Computed values

r2SCAN ΔSCF on HSE06 geometries predicts that a Zr atom (bonded to 1 F at 2.13 Å and 6 O at 2.13 to 2.34 Å; bonded to the added F; 1.6 Å into the orthorhombic Hf0.5Zr0.5O2 from the interface) at an O vacancy with added F (charge 0; spin moment 1 μB; 0.7 Å into the orthorhombic Hf0.5Zr0.5O2 from the interface) in a stack of o-Hf0.5Zr0.5O2(100) on a-SiO2 (remark: atoms' shifts narrowly missed their lab check; one small model of the interface; the alloy is an ordered stand-in; the mean of any spin-split line) has a Zr 3d core-level binding energy shift, referenced to the mean line inside orthorhombic Hf0.5Zr0.5O2 without the defect of -1.55 eV.